We ran RPBE on rescaled r2SCAN geometries on an excess chlorine atom in a-TiN (in one cell, at the highest saddle of the easiest endless path, with nearby atoms Ti 2.34, Ti 2.39, Ti 2.44, N 2.55, N 2.60, Ti 2.62, N 2.68, Ti 2.97 Å away, without zero-point energy) (remark: not checked against measurements; one hop may have a higher saddle; an unconverged hop may be higher; for H in metallic glasses such barriers are mostly above the measured ones; a learned potential made the glass) and found that its activation energy for permeation per atom relative to Cl2 gas is 2.40 eV. When an excess sulfur atom in a-Ti35Al15N50 (ensemble average over cells, no zero-point contribution) is calculated with RPBE on rescaled r2SCAN geometries (remark: not checked against measurements; the glass itself settled at a saddle, which makes this unsure; an unconverged hop may be higher; one hop may have a higher saddle; for H in metallic glasses such barriers are mostly above the measured ones; a learned potential made the glass), the E_a,perm (per atom, vs. triplet S2 gas) is 2.08 eV. When an extra B atom in amorphous W2N (in one cell, at the highest saddle of the easiest endless path, with nearby atoms W 2.03, W 2.11, N 2.31, W 2.41, W 2.53 Å away, without zero-point energy) is calculated with RPBE on rescaled r2SCAN geometries (remark: not checked against measurements; a cell of the glass isn't fully settled; the settled glass's own saddles weren't calculated, which makes the barrier unsure; for H in metallic glasses such barriers are mostly above the measured ones; a learned potential made the glass), the apparent activation energy of permeation per atom, α-rhombohedral B reference is 1.29 eV and the activation energy of the diffusion coefficient is 2.30 eV. When an excess oxygen atom in a-Ru46W28N26 (single configuration, highest saddle point along the easiest infinite (percolating) pathway, W/Ru/Ru neighbours at 1.95/1.98/2.00 Å, no zero-point correction) is calculated with PBEsol on rescaled r2SCAN geometries (remark: not checked against measurements; for H in metallic glasses such barriers are mostly above the measured ones; a learned potential made the glass), the E_a,perm (per atom, vs. triplet O2 gas) is -0.11 eV. When an excess nitrogen atom in a-W2C (single supercell, highest transition state along the optimal percolating route, d(C) = 1.84 Å, d(W) = 2.05, 2.07, 2.11, 2.13, 2.59 Å, no ZPE) is calculated with r²SCAN (remark: not checked against measurements; for H in metallic glasses such barriers are mostly above the measured ones; a learned potential made the glass), the activation energy for permeation per atom relative to N2 gas is 1.49 eV and the activation energy of the diffusion coefficient is 2.78 eV. When an extra B atom in amorphous Ti42Si8N50 (in one cell, at the highest saddle of the easiest endless path, with nearby atoms N 1.50, N 1.55, Ti 2.24, Ti 2.44, Ti 2.44, Ti 2.46, Ti 2.83 Å away, without zero-point energy) is calculated with PBEsol on rescaled r2SCAN geometries (remark: not checked against measurements; an unconverged hop may be higher; for H in metallic glasses such barriers are mostly above the measured ones; a learned potential made the glass), the apparent activation energy of permeation per atom, α-rhombohedral B reference is 1.37 eV and the activation energy of the diffusion coefficient is 2.49 eV. When an extra N atom in amorphous Ta50Si20N30 (in one cell, at the highest saddle of the easiest endless path, with nearby atoms Si 1.76, Ta 2.04, Ta 2.13 Å away, without zero-point energy) is calculated with r²SCAN (remark: not checked against measurements; exchange with the host's own atoms wasn't searched, and may be easier; for H in metallic glasses such barriers are mostly above the measured ones; a learned potential made the glass), the activation energy for permeation per atom relative to N2 gas is 0.63 eV and the activation energy of the diffusion coefficient is 1.76 eV. When an excess fluorine atom in a-W64B20N16 (ensemble average over cells, no zero-point contribution) is calculated with PBEsol on rescaled r2SCAN geometries (remark: not checked against measurements; one hop may have a higher saddle; a cell of the glass isn't fully settled; the settled glass's own saddles weren't calculated, which makes the barrier unsure; an unconverged hop may be higher; leaves out a cell with no converged saddle; for H in metallic glasses such barriers are mostly above the measured ones; a learned potential made the glass), the activation energy for permeation per atom relative to F2 gas is 0.76 eV. We ran RPBE on rescaled r2SCAN geometries on an extra He atom in amorphous Ta36Si14N50 (in one cell, at the highest saddle of the easiest endless path, with nearby atoms Si 1.85, N 1.93, N 2.03, Si 2.11, Ta 2.63, Ta 2.69 Å away, without zero-point energy) (remark: not checked against measurements; for H in metallic glasses such barriers are mostly above the measured ones; a learned potential made the glass) and found that its Q_perm per atom, from He gas is 2.77 eV.